According to DFT (r2SCAN), an O atom (bonded to 3 Ga; 3.06 Å from the defect) at an O vacancy holding one H (charge -1; as H on metal; the missing O was bonded to 2 In and 1 Ga; nearest metals Ga at 1.6 Å, In at 2.1 Å, In at 2.7 Å, Ga at 3.5 Å and Ga at 3.6 Å) in melt-quenched amorphous InGaZnO<sub>4</sub> (quench rate 270 K/ps) (remark: not checked against measurements; a learned potential made the glass; it may ionize in a larger cell; metals trap two of the electrons, and in HSE06 such forms are almost never as stable as charge +1; without the cell's charged background, about 0.2 eV higher per unit of positive charge; with the core hole its sign may differ) has an initial-state O 1s core-level binding energy shift relative to the O average in the defect-free film of 0.43 eV and a ΔE<sub>B</sub>(O 1s, initial state) with respect to the same site in the defect-free cell of -0.47 eV.